Computed values

Within HSEsol, a neutral O interstitial (O<sub>i</sub>) in GaIrO<sub>4</sub> (space group No. 109) (24-atom cell) (remark: doubtful: the average over energy may be far from the value at the Fermi level itself, and can even change the other way) is found to have a density of states N(E) averaged over approximately E<sub>F</sub> ± 0.4 eV of 0.234 states/eV per atom.

Ba4Ga3Ge (space group Pmm2) was studied in r²SCAN, where its density of states N(E) averaged over approximately E<sub>F</sub> ± 0.4 eV equals 0.804 states/eV per atom.

Within r²SCAN, neutral antisite P on the As sublattice (P<sub>As</sub>) in AsBInP (space group No. 25) (32-atom cell) is found to have a density of states N(E) averaged over approximately E<sub>F</sub> ± 0.4 eV of 0.054 states/eV per atom.

The neutral Pt vacancy (V<sub>Pt</sub>) in Al<sub>3</sub>CuNiPt (space group No. 156) (36-atom cell) was studied in HISS, where its density of states N(E) averaged over approximately E<sub>F</sub> ± 0.4 eV equals 0.190 states/eV per atom.

Within GGA-PBEsol, the neutral O vacancy (Vac<sub>O</sub>) (site 6 of 6) in O<sub>6</sub>Ti<sub>3</sub>V (space group No. 6) (30-atom cell) is found to have a density of states N(E) averaged over approximately E<sub>F</sub> ± 0.4 eV of 0.474 states/eV per atom, a spin polarization around the Fermi energy of 0.80 %, a net spin magnetisation per cell of 0.586 μ_B and a maximum spin magnetic moment on a single atom of 0.320 μ_B.

Mn at the Cu position (Mn<sub>Cu</sub>) (site 1 of 2) in Cu<sub>6</sub>In<sub>6</sub>La (space group No. 12) (1 in 12) was studied in r²SCAN, where its density of states N(E) averaged over approximately E<sub>F</sub> ± 0.4 eV equals 0.297 states/eV per atom, its spin polarization around the Fermi energy equals -12.94 %, its net spin magnetisation per cell equals 4.064 μ_B and its maximum spin magnetic moment on a single atom equals 4.104 μ_B.

Within HSE06, Cd at the Ga position (Cd<sub>Ga</sub>) (11-fold site) in CoGa<sub>2</sub> (space group No. 11) (1 in 24) is found to have a density of states N(E) averaged over approximately E<sub>F</sub> ± 0.4 eV of 0.236 states/eV per atom.

Within HSE06, the neutral La vacancy (V<sub>La</sub>) (6-fold site) in CuLa<sub>3</sub>N<sub>3</sub> (space group No. 123) (28-atom cell) is found to have a density of states N(E) averaged over approximately E<sub>F</sub> ± 0.4 eV of 0.129 states/eV per atom.